Simulation summary

Calculations on an O atom (bonded to 1 In, 1 Ga and 2 Zn; 2.99 Å from the defect) at interstitial H (charge -1; as H on metal; nearest metals Ga at 1.6 Å, Zn at 2.7 Å, Ga at 3.1 Å, Ga at 3.2 Å and Zn at 3.3 Å) in amorphous In-Ga-Zn oxide (In:Ga:Zn = 1:4:1) with r2SCAN (remark: such values missed their lab check; a learned potential made the glass; usually not the lowest form at this charge; the sign means little, as η is near 1) yield a ¹⁷O quadrupolar coupling constant C_Q of 1.73 MHz and a ηQ of 0.98. With r2SCAN, we obtain for an O atom (bonded to 4 In; 2.82 Å from the defect) at an O vacancy holding one H (charge -1; as H on metal; the missing O was bonded to 3 In; nearest metals In at 1.8 Å, In at 2.1 Å, In at 2.4 Å, In at 3.4 Å and In at 3.6 Å) in a-InZnO (In:Zn = 5:1) (remark: such values missed their lab check; a learned potential made the glass; it may ionize in a larger cell; metals trap two of the electrons, and in HSE06 such forms are almost never as stable as charge +1) a ¹⁷O quadrupolar coupling constant C_Q of 2.11 MHz and a ηQ of 0.40. With r2SCAN, we obtain for an O atom (bonded to 3 Ga; 3.23 Å from the defect) at interstitial H (charge -1; as a hydroxyl; nearest metals Ga at 2.5 Å, In at 2.7 Å, In at 3.0 Å, Ga at 3.1 Å and Zn at 3.1 Å) in amorphous In-Ga-Zn-O (In:Ga:Zn = 1:2:1) (remark: such values missed their lab check; a learned potential made the glass; it may ionize in a larger cell; metals trap two of the electrons, and in HSE06 such forms are almost never as stable as charge +1) a ¹⁷O quadrupolar coupling constant C_Q of 4.81 MHz and a ηQ of 0.30. With HSE06 on r²SCAN geometries, we obtain for an O atom (bonded to 3 Ga at 1.87 to 1.99 Å) in amorphous In-Ga oxide (In:Ga = 1:5) (defect-free, quenched sample 7) (remark: such values missed their lab check; a learned potential made the glass) a ¹⁷O quadrupolar coupling constant C_Q of 3.41 MHz. Calculations on an O atom (bonded to 2 Ga and 1 Zn; 3.94 Å from the defect) at an O vacancy holding one H (charge -1; as H on metal; the missing O was bonded to 2 In and 2 Zn; nearest metals Zn at 1.5 Å, In at 1.7 Å, Zn at 2.1 Å, In at 2.5 Å and In at 3.5 Å) in amorphous In-Ga-Zn-O (In:Ga:Zn = 2:1:3) with LAK on r²SCAN geometries (remark: such values missed their lab check; a learned potential made the glass; it may ionize in a larger cell; metals trap two of the electrons, and in HSE06 such forms are almost never as stable as charge +1) yield a ¹⁷O quadrupolar coupling constant C_Q of 4.93 MHz. Calculations on an O atom (bonded to 3 Ga; 3.39 Å from the defect) at interstitial H (charge +1; as a hydroxyl; nearest metals Ga at 2.4 Å, Ga at 2.5 Å, Ga at 2.7 Å, Ga at 3.0 Å and Ga at 3.5 Å) in amorphous Ga2O3 with HSE06 on r²SCAN geometries (remark: such values missed their lab check; a learned potential made the glass; includes a lasting rearrangement of the glass) yield a ¹⁷O quadrupolar coupling constant C_Q of 5.62 MHz. With r2SCAN, we obtain for an O atom (bonded to 3 In and 1 Ga; 3.48 Å from the defect) at an O vacancy (charge +2; the missing O was bonded to 3 In; nearest metals In at 2.0 Å, In at 2.3 Å, In at 2.4 Å, Ga at 3.1 Å and Ga at 3.4 Å) in amorphous In-Ga-Zn-O (In:Ga:Zn = 3:2:1) (remark: such values missed their lab check; a learned potential made the glass) a ¹⁷O quadrupolar coupling constant C_Q of -2.41 MHz and a ηQ of 0.80. Calculations on an O atom (bonded to 2 Ga and 2 Zn; 2.82 Å from the defect) at an O vacancy with one H 3.1 Å away (charge -1; as H on metal; the missing O was bonded to 1 Ga and 2 Zn; the metals nearest to the vacant site are Zn at 1.6 Å, Ga at 1.6 Å, Zn at 2.2 Å, Zn at 2.6 Å and In at 3.3 Å) in amorphous In-Ga-Zn-O (In:Ga:Zn = 2:1:1) with r2SCAN (remark: such values missed their lab check; a learned potential made the glass; the structure isn't a minimum in HSE06; it may ionize in a larger cell; metals trap two of the electrons, and in HSE06 such forms are almost never as stable as charge +1) yield a ¹⁷O quadrupolar coupling constant C_Q of 2.00 MHz and a ηQ of 0.78.